Computed values

Compound  Case  Method  Result
product complex of the gas-phase ligand exchange Ti(N(CH3)2)4 + AlI3 → Ti(N(CH3)2)3I + Al(N(CH3)2)I2  2S+1 = 1  ωB97X-D3(BJ)  scissile Ti–N bond distance 2.24 angstrom; Ti-N MBO (bond broken on reaction) 0.44; scissile Al–I bond distance 5.05 angstrom; Al-I MBO (bond broken on reaction) 0.00; r(Ti–I) for the bond made in the reaction 2.69 angstrom; Mayer bond order (MBO) of the Ti–I bond created during the reaction 1.10
transition state in the aqueous cleavage of the Ti-N bond of TiF3-NH2 (a cluster model of the oxidised surface of a nitride of Ti) by OH⁻  3 further explicit waters, etchant at 1 mol/L, hydrolysis; at this point: Ti-N breaks  B3LYP-D4/C-PCM  Ti-N bond distance (bond to the leaving group) 2.937 angstrom; magnitude of the imaginary frequency ν‡ 152 cm-1